SG4 predicts that SnIn₂O₅ [Cmcm] has an effective mass of electrons of 0.20 mₑ.
HSE06 gives NiCs₂Br₅ [I4mm] an effective mass of electrons of 1.72 mₑ.
PBEsol predicts that MgZnGe4O10 [C2] has an effective mass of electrons of 0.28 mₑ.
mTASK predicts that Ga₅As₃Se₃ [Pmm2] has an effective mass of electrons of 0.14 mₑ.
rVV10 gives a two-dimensional structure of CdPbBr₂I₂ [C2/m] (3L) an effective mass of electrons of 0.34 mₑ.
HSE06 predicts that In₂GeTe₆ [C2/c] has an effective mass of electrons of 0.42 mₑ.
PBEsol predicts that CuBa₂LiP₂ [P6̄m2] (remark: doubtful: the gap is so narrow that the bands may be inverted) has an effective mass of electrons of 0.46 mₑ.
PBEsol predicts that Ga₃AlSi₂O₁₀ [Cm] has an effective mass of electrons of 0.37 mₑ.
r²SCAN gives ordered Ga₀.₁₂₅Al₀.₈₇₅Sb [Pmm2] an effective mass of electrons of 0.14 mₑ.
PBEsol predicts that Sr₄Sb₂O [I4mm] has an effective mass of electrons of 0.20 mₑ.
PBEsol gives SbSeO [C2] an effective mass of electrons of 0.40 mₑ.
PBEsol predicts that CrTl₂NaCl₆ [P3̄m1] has an effective mass of electrons of 1.55 mₑ.
PBEsol predicts that Zn₄CdS₂Te₃ [Cm] has an effective mass of electrons of 0.10 mₑ.
r2SCAN-L predicts that SnSrBaO₄ [Cmcm] has an effective mass of electrons of 0.38 mₑ.
HISS gives ordered MoS₁.₂Se₀.₈ [Cm] (remark: doubtful) an effective mass of electrons of 0.59 mₑ.
r²SCAN gives CdFrI₃ [C2/m] an effective mass of electrons of 0.36 mₑ.